1. Nb12RuBi3O36 (P1, no. 1): HSE06 calculated energy band gap 2.69 eV